{"formula": "Au₃Cu₇", "sg": "C2/m, monoclinic", "xc": "PET-OMat-S (machine-learned potential)", "remark": "without LO-TO splitting", "maximum zone-center phonon frequency (no LO-TO splitting) [1/cm]": 206}
{"formula": "IrCo₅Al₆", "sg": "Cmmm, orthorhombic", "xc": "PET-OMat-S (machine-learned potential)", "remark": "without LO-TO splitting", "maximum zone-center phonon frequency (no LO-TO splitting) [1/cm]": 411}
{"formula": "FeAlGe", "sg": "P4/nmm, tetragonal", "xc": "PET-OMat-S (machine-learned potential)", "remark": "without LO-TO splitting", "maximum zone-center phonon frequency (no LO-TO splitting) [1/cm]": 345}
{"formula": "Pd₄AgSn", "sg": "C2/m, monoclinic", "xc": "PBEsol", "remark": "without LO-TO splitting", "maximum zone-center phonon frequency (no LO-TO splitting) [1/cm]": 208}
{"formula": "La₆Co₂Ni", "sg": "P3̄1m, trigonal", "xc": "PET-OMat-S (machine-learned potential)", "remark": "without LO-TO splitting", "maximum zone-center phonon frequency (no LO-TO splitting) [1/cm]": 153}
{"formula": "ScHfCoZn", "sg": "P4mm, tetragonal", "xc": "PBEsol", "remark": "without LO-TO splitting", "maximum zone-center phonon frequency (no LO-TO splitting) [1/cm]": 243}
{"formula": "ordered Hg₀.₇₅Zn₀.₂₅Te", "sg": "I4̄2m, tetragonal", "xc": "Stillinger-Weber (force field)", "remark": "without LO-TO splitting", "maximum zone-center phonon frequency (no LO-TO splitting) [1/cm]": 250}
{"formula": "Sc4GeTe4", "sg": "C2/m", "xc": "PET-MAD-S 1.6 (machine-learned potential)", "remark": "without LO-TO splitting", "maximum zone-center phonon frequency (no LO-TO splitting) [1/cm]": 264}
{"formula": "MnFe₂Pt", "sg": "I4/mmm, tetragonal", "xc": "PBEsol", "remark": "not the ground state; without LO-TO splitting", "maximum zone-center phonon frequency (no LO-TO splitting) [1/cm]": 300}
{"formula": "Zr2Ta2MoC5", "sg": "Imm2", "xc": "PET-OMat-S (machine-learned potential)", "remark": "without LO-TO splitting", "maximum zone-center phonon frequency (no LO-TO splitting) [1/cm]": 644}
{"formula": "Sc₂RhPd", "sg": "P4/mmm, tetragonal", "xc": "MACE-MPA-0 (machine-learned potential)", "remark": "without LO-TO splitting", "maximum zone-center phonon frequency (no LO-TO splitting) [1/cm]": 243}
{"formula": "Hf4RuRh3", "sg": "I4/mmm", "xc": "PET-MAD-S 1.6 (machine-learned potential)", "remark": "without LO-TO splitting", "maximum zone-center phonon frequency (no LO-TO splitting) [1/cm]": 167}